formula; symmetry; case; functional; result; experimental value
Os2Si3; Pbcn; -; rVV10; formation energy -0.31 eV/atom; formation enthalpy = -49.5 kcal/mol (298 K)
2H-WSe2; -; on the r2SCAN+rVV10 structure; DD-r2SCANH with spin-orbit coupling; computed band gap 1.43 eV; band gap = 1.2 eV (2H, bulk, indirect)